formula & symmetry & theory & remark & intrinsic Seebeck coefficient along the direction of highest electrical conductivity at room temperature [μV/K] & intrinsic Seebeck coefficient along the direction of highest electrical conductivity at 600 K [μV/K] & intrinsic Seebeck coefficient along the direction of highest electrical conductivity at 900 K [μV/K] & zero-doping Seebeck coefficient at room temperature in the second most conductive principal direction [μV/K] & zero-doping Seebeck coefficient at 600 K in the second most conductive principal direction [μV/K] & zero-doping Seebeck coefficient at 900 K in the second most conductive principal direction [μV/K] \\
\hline
Sr2ZnBiP & P21/m & r2SCAN + SOC & The undoped crystal's own electrons and holes change the coefficient by 10 μV/K or more up to 10¹⁸ per cm³ at 600 K and up to 10¹⁹ at 900 K, and the second set's often at heavier doping and lower temperature too. Those values hang on the gap, and on giving electrons and holes the same relaxation time. r2SCAN usually makes a gap too narrow. HSE06 gives these bands a gap of 0.68 eV & 626 & 322 & 219 & -68 & -86 & -78 \\